First-principles data

compound, case, method, remark, result
thermal ALD of Ru on Ru(0001) using Ru(DMPD)2 and (CH3)3CNH2, "doses: 10 Pa for 2 s then 100 Pa for 10 s, with 5 s purges, dmpd: 2,4-dimethylpentadienyl", a mean-field microkinetic model on RPBE//rev-vdW-DF2 (worse than guessing on published processes), "this model missed its lab check; the model has no sink for the precursor's carbon, so any that stays limits growth; no growth of Ru, with solid C favoured; that may be false, as this functional puts deposition too far uphill", net Ru growth per cycle (300 °C) 0.00 atoms/nm²; net Ru growth per cycle (400 °C) 0.00 atoms/nm²
"thermal ALD of RuSi on Ru/Si-terminated CsCl-type RuSi(110) from Ru(C6H6)(chd), then SiH3N(CH3)2", "doses: 10 Pa for 2 s then 100 Pa for 10 s, with 5 s purges, chd: 1,3-cyclohexadiene", a mean-field microkinetic model on RPBE//rev-vdW-DF2 (worse than guessing on published processes), "this model missed its lab check; growth from the precursor alone may be false; the model has no sink for the precursor's carbon, so any that stays limits growth; no growth of RuSi, with solid C favoured; that may be false, as this functional puts deposition too far uphill", net Ru growth per cycle (100 °C) 0.00 atoms/nm²; net Si growth per cycle (100 °C) 0.00 atoms/nm²